We ran PBEsol on the band of the wag of NH2 bonded to two Ir (the higher in wavenumber of 2 such; one mode per cell) at the reacting site after the step N2H4 → NH2* + NH2* (N2H4 dissociates at its N-N bond) on bare Ir(111) (1.0 nm² cell) (remark: such values missed their lab check in r2SCAN+rVV10; the product may have lower forms) and found that its harmonic wavenumber is 843 cm-1. We ran HSE06 on r2SCAN+rVV10 geometries on PtSSe (S/Pt/Se, bottom to top) atop monolayer HfS$_{2}$, AbC BaC stacking (stacking order: bottom → top, anions: uppercase, in-plane lattices: strained to match) (remark: not checked against measurements) and found that its theoretical band gap is 1.65 eV. We ran DD-PBE0 on HSE06 geometries on Ge on Si's site next to S on O's site in α-quartz SiO2 (P3221) (charge +1, spin 1/2, about C1 symmetry, nucleus: Si with 3 O at 1.58 to 1.59 Å and 1 S at 2.18 Å, 2.18 Å from the atom with the most spin) and found that its net spin on the atom (in its Voronoi cell) is -0.002 electrons. We ran DD-PBE0 on HSE06 geometries on Nb on Hf's site next to Si on Hf's site in monoclinic HfO2 (P21/c) (charge 0, spin 1/2, about C1 symmetry, nucleus: Hf with 7 O at 2.05 to 2.25 Å, 3.42 Å from the atom with the most spin) and found that its net spin on the atom (in its Voronoi cell) is 0.006 electrons. When one impact of a neutral 50 eV Ne atom on clean (100) surface of silicon with buckled dimers in a p(2×2) arrangement (at normal incidence, aiming point 0.1 Å from the highest Si atom, line of incidence 0.10 Å from surface Si and 1.82 Å from Si at a depth of 1.4 Å, substrate at 0 K, when the force on the projectile peaks) is calculated with r2SCAN molecular dynamics (remark: the pseudopotentials make the closest collision's repulsion too low; the slab is thin for this impact; one trajectory, not a mean), the depth of the projectile (below the host's highest atom, negative above it) is -0.76 Å. When the band of the O-H stretch of hydrogen-bonded OH bonded to two Al and Hf (the lower in wavenumber of 2 such; one mode per cell) at the reacting site after the step O-H* + Hf(OMe)4 → O-Hf(OMe)3* + MeOH on hydroxyl-terminated α-Al$_{2}$O$_{3}$(0001) (15.3 μ-OH/nm²) (lateral cell size 1.4 nm²) is calculated with PBEsol (remark: the product may have lower forms), the mean length of the stretching bonds is 0.987 Å. When the etch step F2(g) → F (on 1 O) + F (on 1 W) (F2 breaking its F-F bond) on clean monoclinic WO$_{3}$(001) surface (lateral cell area of 1.08 nm²) is calculated with ωB97M-V//r2SCAN+rVV10 (remark: not checked against measurements; a lower path may exist), the activation barrier (from the adsorbed state) is 0.80 eV, the transition-state energy (relative to the separated reactants) is 0.61 eV, the reverse barrier is 1.91 eV and the overall barrier (largest rise from any state to a later one) is 0.80 eV. When an In atom (bonded to 6 O; 3.24 Å from the defect) at an O vacancy holding two H (charge +2; as one H on metal and a hydroxyl; the missing O was bonded to 3 Ga; nearest metals Ga at 1.8 Å, Ga at 2.1 Å, Ga at 2.1 Å, Ga at 3.1 Å and Ga at 3.6 Å) in amorphous In-Ga-O with In:Ga = 1:5 is calculated with HSE06 on r2SCAN geometries (remark: such values missed their lab check, which had only other elements; a learned potential made the glass), the quadrupole coupling C_Q of ¹¹⁵In is -332 MHz. When an O vacancy near the interface of HfO2/SiO2 on Si(001) (model 2) (0.6 Å into a-SiO$_{2}$ from interface 3, where SiO$_{2}$ meets HfO$_{2}$ (second interface), neighbours: 1 Hf, 1 Si) is calculated with HSE06 (remark: one site in one model; one charge is only metastable; a nearby site is lower; a lower state of another sort isn't counted; this method missed its lab check), the transition level above valence band of Si (+2/+1) is -0.01 eV, the transition level below conduction band of Si (+2/+1) is 1.14 eV, the transition level above valence band of amorphous HfO2 (+2/+1) is 2.74 eV, the transition level below conduction band of amorphous HfO2 (+2/+1) is 2.82 eV, the transition level above valence band of amorphous SiO2 (+2/+1) is 3.59 eV and the transition level below conduction band of amorphous SiO2 (+2/+1) is 3.89 eV. When the band of the antisymmetric N-H stretch of NH2 bonded to Si (one mode per cell) at the reacting site after the step Ru(dmbd)(CO)3 → Ru(dmbd)(CO)2* + CO (dmbd = 2,3-dimethylbutadiene) on β-Si$_{3}$N$_{4}$(0001) (NH$_{2}$: 6.0 nm⁻², NH: 6.0 nm⁻²) (lateral cell size 1.5 nm²) is calculated with r2SCAN+rVV10 (remark: such values missed their lab check in r2SCAN+rVV10; the product may have lower forms), the harmonic wavenumber is 3562 cm-1, the anharmonic wavenumber (Morse estimate) is 3404 cm-1 and the harmonic wavenumber with D in place of H is 2623 cm-1. When Nb on W's site beside Cl on S's site in free-standing monolayer 2H-WS2 is calculated with HSE06 (remark: not checked against measurements), the formation energy when neutral (from bcc Nb, Cl2 gas, bcc W and α-S) is -0.91 eV. We ran HSE06 on r2SCAN geometries on an O atom (bonded to 2 In and 2 Ga; 3.37 Å from the defect) at an O vacancy (charge 0; the missing O was bonded to 2 In and 1 Ga; nearest metals Ga at 1.5 Å, In at 1.9 Å, In at 2.4 Å, In at 3.2 Å and Ga at 3.3 Å) in amorphous In-Ga-O with In:Ga = 2:1 (remark: such values missed their lab check; a learned potential made the glass) and found that its quadrupole coupling C_Q of ¹⁷O is 2.41 MHz. We ran optB88-vdW//rev-vdW-DF2 on the reaction Ru(Me-amd)2(CO)2* → Ru(Me-amd)2(CO)* + CO* on Ru(0001) precovered with 15.7 Zn per nm² (1.59 nm² cell, Me-amd: N,N'-dimethylacetamidinate) (remark: the same calculation in rev-vdW-DF2 missed its lab check on clean surfaces' barriers; the clean surface was searched harder than the layer; it binds differently on the clean surface) and found that its energy of the transition state less that on the clean surface, both relative to the gas is 4.76 eV. We ran HSE06 on P on O's site in beta-Ga2O3 (C2/m) (on the O site with 3 Ga neighbours at a mean 1.91 Å, net spin 1 μB at charge 0 and 0 μB at charge -1) (remark: one charge is never the lowest (negative U)) and found that its mass-weighted displacement ΔQ between the charge states (0/-1) is 3.19 amu^½ Å and its largest displacement of an atom between the charge states (0/-1) is 0.25 Å. When a defect pair of a Ga-on-Hf substitution and an Y-on-Hf substitution in ZrHfO$_{4}$ (#7) (polar orthorhombic phase, Hf and Zr in alternate (001) planes, charge -1, spin 1/2, about C1 symmetry, nucleus: Zr with 7 O at 2.02 to 2.27 Å, 2.27 Å from the atom with the most spin) is calculated with r2SCAN on HSE06 geometries (remark: a lower, rearranged state exists), the quadrupole coupling eQVzz/h of ⁹¹Zr is -33.5 MHz and the net spin on the atom (in its Voronoi cell) is -0.008 electrons. When amorphous ZrB$_{2}$ with one Zr atom replaced by V (site-averaged) is calculated with PBEsol on r2SCAN geometries (remark: not checked against measurements; a learned potential made the glass), the substitution energy (against bulk V and bulk Zr) is 0.91 eV. When a Li-on-Al substitution in AlV$_{2}$C (#194) is calculated with r²SCAN, the magnetic moment of Li is 0 μB, the relaxation volume is 1.0 Å³, the shortest Li-V distance is 2.75 Å and the shortest Li-Al distance is 2.83 Å. We ran LDA on polar orthorhombic (Pca21) Hf$_{0.5}$Zr$_{0.5}$O$_{2}$ with Sr on 3.12% of the cation sites and compensating vacancies on 1.56% of the O sites (film orientation (001), biaxial strain +2%, one Zr$_{16}$Hf$_{15}$SrO$_{63}$ SQS, switching path: uniform, via tetragonal) (remark: not checked against measurements; the tetragonal structure is no minimum here, so the path may pass by others) and found that its switching barrier is 53.0 meV per formula unit, its energy of the reversed state relative to the start, with the dopants left in place is 21.2 meV per formula unit and its spontaneous polarization (half the charge switched along c) is 45.7 μC/cm². We ran HSE06 on a defect pair of a C-on-N substitution and a Ga-on-Al substitution in 2H-AlN (charge 0, spin 1/2, about C1 symmetry, nucleus: Ga with 1 C at 1.93 Å and 3 N at 1.95 to 1.96 Å, part of the defect, 1.93 Å from the atom with the most spin) (remark: the isotropic part lacks core polarization) and found that its isotropic ⁶⁹Ga hyperfine coupling a is -101 MHz and its axial ⁶⁹Ga hyperfine coupling b (A∥ = a + 2b) is 2.06 MHz. We ran PBEsol+SOC + Landauer transport on Cl at the Σ3 (111)[1-10] symmetric tilt grain boundary in bcc W (interstitial segregant, 5.75 atoms/nm² of boundary) (remark: the same calculation in r2SCAN missed its lab check on pure metals' clean boundaries; the functionals differ widely on the added resistance; may not be converged) and found that its specific resistance added to the clean boundary's is 0.34 fΩ m², its specific resistance is 1.78 fΩ m², its mean electron reflection probability is 58.5 % and its Landauer conductance per area is 0.3287 ×10¹⁵ S/m². We ran RPBE//rev-vdW-DF2 on the dissociation of adsorbed Al(N(CH3)2)Cl2 into adsorbed AlCl2 and adsorbed N(CH3)2 on Al/Ru-terminated RuAl(110) (remark: this method puts whole depositions too far uphill) and found that its reaction energy (each species adsorbed separately) is 0.44 eV. When ZrO$_{2}$:Sr,Nb (6.25 and 12.5 cat%, respectively) in the monoclinic P21/c phase (unstressed, disorder represented by a single Zr$_{26}$Nb$_{4}$Sr$_{2}$O$_{64}$ quasirandom cell) is calculated with HSE06, the mean static permittivity (at fixed strain) is 21.7, the lowest principal static permittivity (at fixed strain) is 17.3, the middle principal static permittivity (at fixed strain) is 23.0 and the highest principal static permittivity (at fixed strain) is 24.7. When the reaction Ti(CH3)Cl3(g) + 7/2 [AlH(CH3)2]2(g) → TiAl(s) + 3 Al(CH3)3(g) + 3 Al(CH3)2Cl(g) + 7/2 H2(g) is calculated with ωB97M-V with measured sublimation enthalpies and rev-vdW-DF2's formation energy of the solid (remark: this method missed its lab check), the reaction enthalpy at 298 K is 0.31 eV. When random substitution of copper by ruthenium in Cu (#225) (5.8 defects per 100 lattice sites) is calculated with PBEsol, the shortest distance from Ru to the nearest Ru is 2.39 Å, the shortest distance from Ru to the nearest Cu is 2.52 Å and the shortest distance from Cu to the nearest Cu is 2.47 Å. We ran r²SCAN on V_O plus 2 N replacing 2 neighboring O, near the a-SiO$_{2}$/a-InGaZnO$_{4}$ heterointerface (z = 0.3 Å into amorphous SiO$_{2}$, with z = 0 at interface 1) (remark: one site in one model; a nearby site is lower; a lower state of another sort isn't counted; involves a charge at which two N have bonded as N2 or its anion; the defect moves or rebonds away from this site; includes a wider rearrangement of the stack; an unsure charge correction; not checked against measurements) and found that its passivation reaction energy (negative if exothermic) exchanging atoms with N2 molecules and O2 molecules (Fermi level at mid-gap of amorphous InGaZnO4) is 6.30 eV. We ran binary-encounter-Bethe (BEB) theory on G0W0 levels//ωB97X-D3(BJ) on gaseous InMe2(OtBu) (name: (tert-butoxo)dimethylindium) (remark: not checked against measurements) and found that its total electron-impact ionization cross section at 70 eV is 24.9 Å², its total electron-impact ionization cross section at 100 eV is 24.3 Å², its total electron-impact ionization cross section at 200 eV is 19.5 Å², its total electron-impact ionization cross section at 500 eV is 11.6 Å² and its total electron-impact ionization cross section at 1000 eV is 7.11 Å². When Al(CH3)2Cl adsorbed on Al-terminated θ-CuAl2(001) precovered with 2.2 Me-amd per nm² (1.83 nm² cell, Me-amd: N,N'-dimethylacetamidinate) is calculated with RPBE//rev-vdW-DF2 (remark: the same calculation in rev-vdW-DF2 missed its lab check on clean surfaces; the layer rearranges into a lower form than its reference; the clean surface's cell may differ in width), the change in adsorption energy from the clean surface (positive if weaker) is 0.61 eV. When a Cr-on-Ga substitution in luzonite-type AlGa$_{3}$As$_{4}$ (atomically ordered alloy) is calculated with r²SCAN, the Bader charge of the Cr atom (defect charge +1) is 1.04 e, the Bader charge of the Cr atom (defect charge 0) is 1.03 e, the Bader charge of the Cr atom (defect charge -1) is 0.94 e and the Bader charge of the Cr atom (defect charge -2) is 0.76 e. We ran HISS on Be on C's site next to a vacancy of C in C (Fd-3m) (net spin 0 μB at charge 0 and 1 μB at charge -1) and found that its mass-weighted displacement ΔQ between the charge states (0/-1) is 1.00 amu^½ Å and its largest displacement of an atom between the charge states (0/-1) is 0.31 Å. We ran PBEsol on HSE06 geometries on the Ti interstitial in ZB GaAs (charge +1, spin 3/2, about Td symmetry, nucleus: Ga with 4 As at 2.45 to 2.46 Å, 6.21 Å from the atom with the most spin, mean of 12 alike) (remark: the isotropic part lacks core polarization) and found that its isotropic ⁶⁹Ga hyperfine coupling a is 4.45 MHz and its axial ⁶⁹Ga hyperfine coupling b (A∥ = a + 2b) is 0.14 MHz. We ran HSE06 on r2SCAN geometries on a Zn atom (bonded to 3 O; to 4 O without the defect; 2.44 Å from the defect) at an O vacancy (charge 0; the missing O was bonded to 2 Ga and 2 Zn; nearest metals Ga at 1.2 Å, Ga at 1.6 Å, Zn at 2.4 Å, Zn at 2.4 Å and Zn at 3.4 Å) in amorphous Ga-Zn-O with Ga:Zn = 1:1 (remark: such values missed their lab check; a learned potential made the glass) and found that its quadrupole coupling C_Q of ⁶⁷Zn is 52.2 MHz. When Zn on Y's site in cubic Y2O3 (Ia-3) (charge 0, spin 1/2, on the Y site with 6 O at a mean 2.28 Å, about C1 symmetry, nucleus: Zn with 4 O at 2.00 to 2.21 Å, part of the defect, 2.86 Å from the atom with the most spin) is calculated with r2SCAN on HSE06 geometries (remark: a lower, rearranged state exists), the net spin on the atom (in its Voronoi cell) is 0.000 electrons.